mBJ gives SiO₂ (silicon(IV) oxide) (P6₃22) (under uniaxial strain of -2.4% in the [11-20] direction) a median photon energy of the optical transitions of 17.58 eV.